First-principles data

Crystal; Space group; Case; Theory; Ionization energy [eV]
Ba2MgF6; P-3m1; (10-10) surface, 19.9 Å film; vdW-DF2; 6.3